- loss of one F atom from adsorbed IrF₆ to the Ir(211) surface, leaving IrF₅* and F*, at an oxygen precoverage of 7.3 atoms per nm², supercell area of 1.09 nm²: r2SCAN+rVV10//rev-vdW-DF2 (remark: the same calculation in rev-vdW-DF2 missed its lab check on clean surfaces' barriers; the layer rearranges into a higher form than its reference, and a lower one may exist) energy barrier for the surface reaction from the adsorbed initial state 0.96 eV
- CH₃CH₂OH* dissociation to CH₂CH₂OH* + H* on CO/Ru(0001) with 9.8 CO species/nm², supercell area of 1.02 nm²: rev-vdW-DF2 (remark: this method missed its lab check on clean surfaces' barriers) energy barrier for the surface reaction from the adsorbed initial state 1.09 eV, reverse barrier height, Eb,rev, from products at infinite separation on the surface 1.05 eV, transition-state destabilisation relative to the clean surface, both energies referenced to the gas (positive = less stable) 0.24 eV
- reaction Ru(Me-amd)2(CO)2* → Ru(Me-amd)2(CO)* + CO* on Al-terminated RuAl(100) precovered with 13.6 H per nm², 1.61 nm² cell, Me-amd: N,N'-dimethylacetamidinate: optB88-vdW//rev-vdW-DF2 (remark: the same calculation in rev-vdW-DF2 missed its lab check on clean surfaces' barriers; the barrier may be far too high, as the path may not begin at the reactant's lowest pose; the saddle is mainly another motion than the bond's breaking) energy barrier for the surface reaction from the adsorbed initial state 1.59 eV, Ea,app (from the gas-phase reactant) -2.21 eV, transition-state destabilisation relative to the clean surface, both energies referenced to the gas (positive = less stable) -0.77 eV
- the reaction cyclo[C(CH3)(NCH3)N(CH3)SiH]* → SiHC(CH3)(NCH3)2* on Ni/Si-terminated NiSi(010) (axes b < a < c): r2SCAN+rVV10//rev-vdW-DF2 (remark: the same calculation in rev-vdW-DF2 missed its lab check) energy barrier for the surface reaction from the adsorbed initial state 0.30 eV
- the reaction CH3OH* → CH2OH* + H* on Mo(110) precovered with 1.7 C6H6 per nm², 1.75 nm² cell: RPBE//rev-vdW-DF2 energy barrier for the surface reaction from the adsorbed initial state 0.88 eV, reverse barrier height, Eb,rev, from products at infinite separation on the surface 1.14 eV
- dissociation of adsorbed SiH₂CH₃ into adsorbed SiHCH₃ and H on the Si/Ti-terminated Ti₅Si₃(0001) surface: RPBE//rev-vdW-DF2 (remark: the program warned about an electronic state) energy barrier for the surface reaction from the adsorbed initial state 0.83 eV
- the reaction cyclo[CH2CH2CH2CH2CH2CH]* → cyclo[CH2CH2CH2CH2CHCH]* + H* on Rh(100): RPBE//rev-vdW-DF2 energy barrier for the surface reaction from the adsorbed initial state 0.32 eV
- bond scission step IrCl(CO)₃* → Ir(CO)₃* + Cl* on the Al/Ir-terminated (110) facet of IrAl at an initial coverage of 7.8 H* per nm², supercell area of 1.02 nm²: r2SCAN+rVV10//rev-vdW-DF2 (remark: the same calculation in rev-vdW-DF2 missed its lab check on clean surfaces' barriers; a bond is so stretched that an adsorbate may be little more than its pieces; an adsorbed state may be short-lived) energy barrier for the surface reaction from the adsorbed initial state 0.29 eV
- reaction Si2Cl6* → 2 SiCl3* on Si-terminated PtSi(011) (axes b < a < c) precovered with 17.7 Pt per nm², supercell area of 1.58 nm²: RPBE//rev-vdW-DF2 (remark: a lower path, on which other bonds change too, may exist; only an estimate, as no saddle converged; the reactant is unbound in this method, so this means little) energy barrier for the surface reaction from the adsorbed initial state 0.96 eV
- CHCHCCHCH(ads) → CHCHCCHC(ads) + H(ads) on Al/Cu-terminated η2-CuAl(001) in the b < c < a axis setting: optB88-vdW//rev-vdW-DF2 (remark: the same calculation in rev-vdW-DF2 missed its lab check) energy barrier for the surface reaction from the adsorbed initial state 1.91 eV
- reaction AlH2(N(CH3)3)* → AlH(N(CH3)3)* + H* on Al/Cu-terminated θ-CuAl2(101): RPBE//rev-vdW-DF2 energy barrier for the surface reaction from the adsorbed initial state 0.22 eV
- the reaction Hf(N(CH3)2)(NH2)(Cp)* → Hf(N(CH3)2)Cp(NH)* + H* on Hf/N-terminated HfN(100): optB88-vdW//rev-vdW-DF2 (remark: the same calculation in rev-vdW-DF2 missed its lab check; the barrier may be too low, as DFT didn't follow the whole path) energy barrier for the surface reaction from the adsorbed initial state 0.85 eV
- reaction CoCp2* → Co(Cp)* + (Cp)* on Co/Si-terminated CoSi(100) precovered with 1.9 (Cp) per nm², supercell area of 1.56 nm²: RPBE//rev-vdW-DF2 (remark: a lower path may have been missed; DFT didn't follow the whole path) energy barrier for the surface reaction from the adsorbed initial state 2.49 eV, Ea,app (from the gas-phase reactant) 2.49 eV
- the reaction Co(CO)3(NO)* → Co(CO)2(NO)* + CO* on Si-terminated CoSi2(111) precovered with 5.4 I per nm², 1.12 nm² cell: optB88-vdW//rev-vdW-DF2 (remark: the same calculation in rev-vdW-DF2 missed its lab check on clean surfaces' barriers; DFT didn't follow the whole path) energy barrier for the surface reaction from the adsorbed initial state 0.83 eV, Ea,app (from the gas-phase reactant) 0.38 eV
- SiH₂Cl₂* → SiHCl₂* + H* on Cl-precovered, Si-terminated Mo₃Si(110) (8.9 Cl/nm²), supercell area of 1.35 nm²: rev-vdW-DF2 (remark: this method missed its lab check on clean surfaces' barriers; it may split as it lands; the barrier may be too low, as DFT didn't follow the whole path) energy barrier for the surface reaction from the adsorbed initial state 1.91 eV
- scission of Ti(C₆H₆)₂* into Ti(C₆H₆)* and C₆H₆* on Si-terminated TiSi₂ (111) in the C54 structure, precovered with 7.7 CH₃ per nm², supercell area of 1.82 nm²: rev-vdW-DF2 (remark: this method missed its lab check on clean surfaces' barriers; the surface itself rearranges) energy barrier for the surface reaction from the adsorbed initial state 1.95 eV, Ea,app (from the gas-phase reactant) 1.42 eV
- Si₂H₆* → SiH₃SiH₂* + H* step on Si-terminated t-MoSi₂(112) at a (CH₃)₃CN precoverage of 2.4 nm⁻², supercell area of 1.65 nm²: optB88-vdW//rev-vdW-DF2 (remark: the same calculation in rev-vdW-DF2 missed its lab check on clean surfaces' barriers) energy barrier for the surface reaction from the adsorbed initial state 0.84 eV, reverse barrier height, Eb,rev, from products at infinite separation on the surface 1.62 eV, Ea,app (from the gas-phase reactant) 0.38 eV